First-principles data

Formula & Symmetry & System & Method & Result \\
\hline
SmTlTe2 & R-3m & (11-20) surface, 4.5 Å film & MACE-MPA-0 (machine-learned potential) & E$_{surf}$ 0.31 J/m^2 \\
TiAgIn & P63/mmc & (11-20) surface, 9.3 Å film & HSE12s & DOS within ~0.2 eV of E$_{F}$ 0.769 states/eV per atom \\